{"compound": "amorphous In-Ga-O with In:Ga = 1:5", "system": "O atom (neighbours Ga at 1.81 Å (which has 4 O), Ga at 1.86 Å (4 O), Ga at 2.11 Å (5 O)), quenched, defect-free, sample ID 6, 1 eV broadening applied, energy calibrant: measured ZnO peak", "method": "r²SCAN with a full core hole", "remark": "not checked against measurements; a learned potential made the glass", "cross section at the 1st of 3 maxima in the O K-edge NEXAFS spectrum [Mb]": 1.11, "O K-edge XAS intensity at the top of peak 2 of 3 (as a cross section) [Mb]": 0.90, "σ_peak (O K-edge XAS, peak 3 of 3) [Mb]": 0.46}